Simulation summary

Task: estimate the r2SCAN+rVV10 with HSE06 band edges result for neodymium scandate (100) on lanthanum disilicate (011) (remark: 4f levels left out).
Answer: VBO (NdScO₃ − La₂Si₂O₇) 0.44 eV and CBO (NdScO₃ − La₂Si₂O₇) -0.38 eV

Task: estimate the r2SCAN+rVV10 with HSE06 band edges result for P-4m2 AlInP2(001) [zincblende (100)] on P42/nmc ZrO2(001).
Answer: VBO (AlInP₂ − ZrO₂) 3.70 eV and CBO (AlInP₂ − ZrO₂) 0.19 eV

Q: What does r2SCAN+rVV10 with HSE06 band edges give for lutetium niobate (110) on Bi₂Al₄O₉ (010)?
A: The VBO (LuNbO₄ − Bi₂Al₄O₉) is -0.38 eV and the CBO (LuNbO₄ − Bi₂Al₄O₉) is 0.97 eV.

Task: estimate the r2SCAN+rVV10 with HSE06 band edges result for tetragonal zirconia (101) on Ag₂GeS₃ (100).
Answer: VBO (ZrO₂ − Ag₂GeS₃) -1.86 eV and CBO (ZrO₂ − Ag₂GeS₃) 2.21 eV

Task: estimate the r2SCAN+rVV10 with HSE06 band edges result for AgLaOS (001) on BaCu₂S₂ (100).
Answer: VBO (AgLaOS − BaCu₂S₂) -0.46 eV and CBO (AgLaOS − BaCu₂S₂) -0.10 eV

Task: estimate the r2SCAN+rVV10 with HSE06 band edges result for potassium hexachloropalladate(IV) (100) on TiP₂S₆ (110).
Answer: VBO (K₂PdCl₆ − TiP₂S₆) -0.39 eV and CBO (K₂PdCl₆ − TiP₂S₆) -0.58 eV

Task: estimate the r2SCAN+rVV10 with HSE06 band edges result for Pnma SnS(100) on F-43m InSb(111)A.
Answer: VBO (SnS − InSb) -0.82 eV

Task: estimate the r2SCAN+rVV10 with HSE06 band edges result for lead sulfide (100) on lanthanum fluorosulfide (001).
Answer: VBO (PbS − LaSF) 1.72 eV

Q: What does r2SCAN+rVV10 with dielectric-dependent hybrid r2SCAN band edges give for F-43m CdSe(110) on I-42d CdSnAs2(110) (remark: not checked against measurements)?
A: The VBO (CdSe − CdSnAs₂) is -1.03 eV and the CBO (CdSe − CdSnAs₂) is 0.53 eV.

Task: estimate the r2SCAN+rVV10 with HSE06 band edges result for F-43m CdS(110) on P4mm PbTiO3(100).
Answer: VBO (CdS − PbTiO₃) 0.64 eV and CBO (CdS − PbTiO₃) -0.11 eV

Task: estimate the r2SCAN+rVV10 with HSE06 band edges result for Ge₂As₂Te₅ (0001) on Ga₂AsP (100) [zincblende (110)].
Answer: VBO (Ge₂As₂Te₅ − Ga₂AsP) 0.25 eV and CBO (Ge₂As₂Te₅ − Ga₂AsP) -1.06 eV

Q: What does r2SCAN+rVV10 with HSE06 band edges give for Cmcm DyCl3(001) on P63/mmc SrIn2P2(0001) (remark: 4f levels left out)?
A: The VBO (DyCl₃ − SrIn₂P₂) is -3.57 eV and the CBO (DyCl₃ − SrIn₂P₂) is 0.21 eV.